Computed values

HSE06 gives Na4(O2)3 in R3c a computed smallest direct band-gap energy Eg,dir of 0.24 eV.